Simulation summary

CaGe2O5 in Pbam, no. 55, chromium-on-germanium substitution (6-fold site), 1 out of 8 by DFT (PBEsol) => net magnetic moment of the simulation cell (spin only) 2 μB, maximum atom-resolved spin moment 1.704 μB
MgMnIn4S8 in R3m, no. 160, phosphorus-on-sulfur substitution (next to 3 In and 1 Mg), 1 out of 16 by r2SCAN+rVV10 (remark: not the ground state) => net magnetic moment of the simulation cell (spin only) 9 μB, maximum atom-resolved spin moment 4.323 μB
InBiO4 in P2/c, Zn substituting for In, 1 in 4 by MVS => net magnetic moment of the simulation cell (spin only) 1 μB, maximum atom-resolved spin moment 0.397 μB
α-beryllium oxide, phosphorus-on-oxygen substitution, with 6.25% phosphorus by r2SCAN-L => net magnetic moment of the simulation cell (spin only) 1 μB, maximum atom-resolved spin moment 0.347 μB
MgV2HfO6 in R3, no. 146, neutral vanadium vacancy (site 1 of 2), 40 atoms/cell by DFT (PBEsol) => net magnetic moment of the simulation cell (spin only) 11 μB, maximum atom-resolved spin moment 1.464 μB
niobium gallium carbide MAX phase in P6_3/mmc, no. 194, iron-on-gallium substitution, with 12.5% iron by r2SCAN meta-GGA (remark: doubtful) => net magnetic moment of the simulation cell (spin only) 2.796 μB
delafossite YCuO2 in R-3m, no. 166, phosphorus-on-copper substitution, 1 out of 13 by r2SCAN+rVV10 => net magnetic moment of the simulation cell (spin only) 2 μB, maximum atom-resolved spin moment 0.478 μB
pyrite-type lead dioxide, copper-on-lead substitution, 1 out of 8 by r2SCAN+rVV10 => net magnetic moment of the simulation cell (spin only) 0.969 μB, maximum atom-resolved spin moment 0.578 μB
CuSn2GaO4 in C2/m, neutral Cu-on-Sn antisite, 32-atom cell by r2SCAN+D3(BJ)-ATM => net magnetic moment of the simulation cell (spin only) 1 μB, maximum atom-resolved spin moment 0.577 μB
WMo3S2Te6 in Cm, no. 8, neutral tellurium vacancy (site 1 of 6), 24 atoms/cell by DFT-LDA (remark: doubtful) => net magnetic moment of the simulation cell (spin only) 0.027 μB, maximum atom-resolved spin moment 0.010 μB
Ba2HgO2Br2 in C2/m, no. 12, sulfur-on-bromine substitution, 1 out of 8 by WC => net magnetic moment of the simulation cell (spin only) 1 μB, maximum atom-resolved spin moment 0.607 μB
nickel orthosilicate spinel, manganese-on-nickel substitution, 1 out of 8 by r2SCAN+rVV10 => net magnetic moment of the simulation cell (spin only) 19 μB, maximum atom-resolved spin moment 4.316 μB
CsCaP in P4/nmm, no. 129, neutral phosphorus vacancy, 48 atoms/cell by r2SCAN+D3(BJ) (remark: doubtful: the moment doesn't fit the electron count, so bands are partly filled on this k-mesh) => net magnetic moment of the simulation cell (spin only) 0.750 μB, maximum atom-resolved spin moment 0.046 μB
Ca3V2O8 in C2/m, Te substituting for Ca (site 2 of 2), 1 in 12 by r2SCAN+rVV10 => net magnetic moment of the simulation cell (spin only) 2 μB
akimotoite (MgSiO3) in R-3, Fe substituting for Si, 12.5% Fe by HSE06 hybrid DFT => net magnetic moment of the simulation cell (spin only) 2 μB, maximum atom-resolved spin moment 2.053 μB
NaBa2Ni3O6 in Fmmm, neutral Ba vacancy (8-fold site), 24-atom cell by r2SCAN meta-GGA => net magnetic moment of the simulation cell (spin only) 4 μB, maximum atom-resolved spin moment 0.629 μB
cristobalite-like germanium diselenide in I-42d, no. 122, rhenium-on-germanium substitution, 1 out of 10 by vdW-DF2 => net magnetic moment of the simulation cell (spin only) 1 μB, maximum atom-resolved spin moment 0.508 μB
Y2NCl3 in Pbcn, no. 60, neutral nitrogen vacancy, 24 atoms/cell by SCAN+rVV10 => net magnetic moment of the simulation cell (spin only) 1.002 μB, maximum atom-resolved spin moment 0.204 μB
WMoS3Se, arsenic-on-sulfur substitution (site 2 of 3) in a sheet, with 8.33% arsenic by MS1 (remark: doubtful) => net magnetic moment of the simulation cell (spin only) 0.000 μB, maximum atom-resolved spin moment 0.000 μB
TiCoGe in P31m, no. 157, palladium-on-germanium substitution (next to 3 Co and 6 Ti), 1 out of 9 by r2SCAN meta-GGA (remark: doubtful: the cells may be in different spin or electronic states, so their differences needn't come from the stated change) => net magnetic moment of the simulation cell (spin only) 8.949 μB, maximum atom-resolved spin moment 1.515 μB
Mg3Cd3Zn2O8 in Amm2, no. 38, neutral zinc vacancy, 32 atoms/cell by HSE06 hybrid DFT => net magnetic moment of the simulation cell (spin only) 2 μB
AgInSe2 (silver indium selenide) in R-3m, no. 166, manganese-on-silver substitution, with 25% manganese by WC (remark: doubtful: the moment doesn't fit the electron count, so bands are partly filled on this k-mesh) => net magnetic moment of the simulation cell (spin only) 4.942 μB, maximum atom-resolved spin moment 4.342 μB
Bi6MoO12 in R-3, P substituting for O (next to 2 Bi), 1 in 24 by DD-r2SCANH => net magnetic moment of the simulation cell (spin only) 1 μB, maximum atom-resolved spin moment 0.522 μB
rutile vanadium dioxide, selenium-on-oxygen substitution, with 6.25% selenium by HSE06 hybrid DFT => net magnetic moment of the simulation cell (spin only) 6 μB, maximum atom-resolved spin moment 1.185 μB
α-triphosphorus pentanitride in C2/c, no. 15, tin-on-phosphorus substitution (site 1 of 2), 1 out of 12 by SCAN => net magnetic moment of the simulation cell (spin only) 0.999 μB, maximum atom-resolved spin moment 0.229 μB
YMn2O6 in P-31m, no. 162, zinc-on-manganese substitution, 1 out of 6 by HSE06 hybrid DFT => net magnetic moment of the simulation cell (spin only) 10 μB, maximum atom-resolved spin moment 2.645 μB
RbCrO3Cl (rubidium chlorochromate) in P2_1/c, no. 14, neutral lithium interstitial, 24 atoms/cell by DFT (PBEsol) => net magnetic moment of the simulation cell (spin only) 1.001 μB, maximum atom-resolved spin moment 0.398 μB
alpha-K3NiO2, neutral nickel vacancy, 24 atoms/cell by HSE06 hybrid DFT => net magnetic moment of the simulation cell (spin only) 4 μB
CrSiTe3 (chromium silicon telluride) in R-3, no. 148, boron-on-silicon substitution, 1 out of 6 by rev-vdW-DF2 (remark: doubtful: the moment doesn't fit the electron count, so bands are partly filled on this k-mesh) => net magnetic moment of the simulation cell (spin only) 17.88 μB, maximum atom-resolved spin moment 3.019 μB
CsAlTe2 in C2, no. 5, iodine-on-tellurium substitution (4-fold site), 1 out of 16 by DFT (PBEsol) => net magnetic moment of the simulation cell (spin only) 1 μB, maximum atom-resolved spin moment 0.289 μB
SiBiTe3, Sn substituting for Bi in a sheet, 16.7% Sn by PBEsol+D3(BJ) (remark: doubtful) => net magnetic moment of the simulation cell (spin only) 0.486 μB, maximum atom-resolved spin moment 0.058 μB
Na5NpO6 in C2/m, no. 12, nitrogen-on-oxygen substitution (site 1 of 2), 1 out of 18 by r2SCAN meta-GGA => net magnetic moment of the simulation cell (spin only) 1 μB, maximum atom-resolved spin moment 0.676 μB